r²SCAN+rVV10 gives La on the Mg site in cubic ordered Mg$_{0.75}$Cd$_{0.25}$Te (space group P$\bar{4}$3m) (atomically ordered alloy) a Bader charge of the La atom in charge state +1 of 1.77 e.